DFT results

An O atom (in C9H17HfN2O3; bonded to 2 O) of the adsorbed product of the step O-Hf(C5H5)(NMe2)2* + O3 → O-Hf(NMe2)2(C5H5O3)* (earlier: HfCp(NMe2)3 binds at O-H and loses NMe2 as HNMe2) on α-cristobalite SiO2(101) slab with single (Q3) silanols at a coverage of 4.9 nm⁻² (surface concentration Γ = 0.61 nm⁻²) was studied in r²SCAN ΔSCF on r²SCAN+rVV10 geometries (remark: its lab check passed, but had no case like this; the product may have lower forms), where its initial-state part of the O 1s shift (relative to the substrate's own line) equals 2.72 eV.